First-principles data

Formula  Case  Theory  Si-N bond distance (bond to the leaving group) [angstrom]  Magnitude of the unstable-mode frequency [cm-1]
second transition state in the aqueous cleavage of the Si-N bond of SiH(OH)2-NHSiH3 (a cluster model of silicon nitride) by HF with H3O⁺  3 further explicit waters, etchant at 1 mol/L, its parts already together, associative path; at this point: Si-N breaks  B3LYP-D4/C-PCM  3.137  68